Calculated properties

1. Zr₆TiV₃Ag₂ (Pmm2, #25): PBEsol (remark: doubtful) magnetic moment 0.0 μB/atom
2. CoVO₄ (P2/c, #13): BLYP computed electronic band gap 0.0 eV